Computed values

r²SCAN+rVV10 shifted to the HSE06 gap run on C₁₇H₁₃BrClNO [P1̄] finished: E_onset (direct absorption, α = 1/μm) = 3.65 eV, calculated absorption edge offset above Eg = 0.12 eV, E_onset (direct absorption, α = 10/μm) = 3.68 eV, coefficient of direct absorption for 589 nm light = 0.00 per μm, ideal PCE at 0.5 μm absorber thickness (direct transitions only) = 0.7 %
r²SCAN+U shifted to the HSE06 gap run on K₄MnMo₃O₁₂ [P1̄] finished: E_onset (direct absorption, α = 1/μm) = 3.92 eV, calculated absorption edge offset above Eg = 0.00 eV, E_onset (direct absorption, α = 10/μm) = 4.08 eV, coefficient of direct absorption for 589 nm light = 0.00 per μm, ideal PCE at 0.5 μm absorber thickness (direct transitions only) = 0.1 %
r²SCAN shifted to the HSE06 gap run on BaN₈Si₆ [Imm2] finished: E_onset (direct absorption, α = 1/μm) = 4.94 eV, calculated absorption edge offset above Eg = 0.42 eV, E_onset (direct absorption, α = 10/μm) = 5.62 eV, coefficient of direct absorption for 589 nm light = 0.00 per μm, ideal PCE at 0.5 μm absorber thickness (direct transitions only) = 0.0 %
r²SCAN shifted to the HSE06 gap run on O₉Sb₃Y [P2₁/m] finished: E_onset (direct absorption, α = 1/μm) = 3.79 eV, calculated absorption edge offset above Eg = 0.41 eV, E_onset (direct absorption, α = 10/μm) = 4.78 eV, coefficient of direct absorption for 589 nm light = 0.00 per μm, ideal PCE at 0.5 μm absorber thickness (direct transitions only) = 0.3 %
r²SCAN shifted to the HSE06 gap + spin-orbit coupling run on B₂Bi₂CaO₇ [Pnma] finished: E_onset (direct absorption, α = 1/μm) = 3.87 eV, calculated absorption edge offset above Eg = 0.04 eV, E_onset (direct absorption, α = 10/μm) = 4.21 eV, coefficient of direct absorption for 589 nm light = 0.00 per μm, ideal PCE at 0.5 μm absorber thickness (direct transitions only) = 0.1 %
r²SCAN+rVV10 shifted to the HSE06 gap run on C₄H₆N₂O₆ [P1̄] finished: E_onset (direct absorption, α = 1/μm) = 4.98 eV, calculated absorption edge offset above Eg = 0.23 eV, E_onset (direct absorption, α = 10/μm) = 5.82 eV, coefficient of direct absorption for 589 nm light = 0.00 per μm, ideal PCE at 0.5 μm absorber thickness (direct transitions only) = 0.0 %
r²SCAN+rVV10 shifted to the HSE06 gap run on AsBr₆Na₃ [P2₁/c] finished: E_onset (direct absorption, α = 1/μm) = 3.85 eV, calculated absorption edge offset above Eg = 0.12 eV, E_onset (direct absorption, α = 10/μm) = 3.90 eV, coefficient of direct absorption for 589 nm light = 0.00 per μm, ideal PCE at 0.5 μm absorber thickness (direct transitions only) = 0.2 %
r²SCAN+U+rVV10 shifted to the HSE06 gap run on NH4Ni(HCO2)Cl2 [C2/c] finished: E_onset (direct absorption, α = 1/μm) = 5.22 eV, calculated absorption edge offset above Eg = 0.88 eV, E_onset (direct absorption, α = 10/μm) = 5.44 eV, coefficient of direct absorption for 589 nm light = 0.00 per μm, ideal PCE at 0.5 μm absorber thickness (direct transitions only) = 0.0 %
r²SCAN shifted to the HSE06 gap run on B₃O₆Sc [C2] finished: E_onset (direct absorption, α = 1/μm) = 6.65 eV, calculated absorption edge offset above Eg = 0.43 eV, E_onset (direct absorption, α = 10/μm) = 6.87 eV, coefficient of direct absorption for 589 nm light = 0.00 per μm, ideal PCE at 0.5 μm absorber thickness (direct transitions only) = 0.0 %
r²SCAN shifted to the HSE06 gap run on Li2CaThS4 [P2/m] finished: E_onset (direct absorption, α = 1/μm) = 3.67 eV, calculated absorption edge offset above Eg = 0.72 eV, E_onset (direct absorption, α = 10/μm) = 4.03 eV, coefficient of direct absorption for 589 nm light = 0.00 per μm, ideal PCE at 0.5 μm absorber thickness (direct transitions only) = 1.2 %
r²SCAN+rVV10 shifted to the HSE06 gap run on C4H8Cl2N8Zn [P-1] finished: E_onset (direct absorption, α = 1/μm) = 5.97 eV, calculated absorption edge offset above Eg = 0.13 eV, E_onset (direct absorption, α = 10/μm) = 6.03 eV, coefficient of direct absorption for 589 nm light = 0.00 per μm, ideal PCE at 0.5 μm absorber thickness (direct transitions only) = 0.0 %
r²SCAN shifted to the HSE06 gap run on CsF₆GaPd [P312] finished: E_onset (direct absorption, α = 1/μm) = 4.27 eV, calculated absorption edge offset above Eg = 0.05 eV, E_onset (direct absorption, α = 10/μm) = 6.52 eV, coefficient of direct absorption for 589 nm light = 0.00 per μm, ideal PCE at 0.5 μm absorber thickness (direct transitions only) = 0.0 %
r²SCAN shifted to the HSE06 gap run on AlNbO₆Ti [P4₂nm] finished: E_onset (direct absorption, α = 1/μm) = 4.21 eV, calculated absorption edge offset above Eg = 0.72 eV, E_onset (direct absorption, α = 10/μm) = 4.36 eV, coefficient of direct absorption for 589 nm light = 0.00 per μm, ideal PCE at 0.5 μm absorber thickness (direct transitions only) = 0.1 %
r²SCAN+U shifted to the HSE06 gap run on MnAlCrO4 [Imma] finished: E_onset (direct absorption, α = 1/μm) = 4.47 eV, calculated absorption edge offset above Eg = 0.69 eV, E_onset (direct absorption, α = 10/μm) = 5.13 eV, coefficient of direct absorption for 589 nm light = 0.00 per μm, ideal PCE at 0.5 μm absorber thickness (direct transitions only) = 0.0 %
r²SCAN+rVV10 shifted to the HSE06 gap run on Be₂Cl₈CsY [R3̄] finished: E_onset (direct absorption, α = 1/μm) = 5.45 eV, calculated absorption edge offset above Eg = 0.07 eV, E_onset (direct absorption, α = 10/μm) = 6.07 eV, coefficient of direct absorption for 589 nm light = 0.00 per μm, ideal PCE at 0.5 μm absorber thickness (direct transitions only) = 0.0 %
r²SCAN+rVV10 shifted to the HSE06 gap run on C₁₆H₁₃Cl₂FN₂OS [P1̄] finished: E_onset (direct absorption, α = 1/μm) = 3.32 eV, calculated absorption edge offset above Eg = 0.03 eV, E_onset (direct absorption, α = 10/μm) = 3.32 eV, coefficient of direct absorption for 589 nm light = 0.00 per μm, ideal PCE at 0.5 μm absorber thickness (direct transitions only) = 2.2 %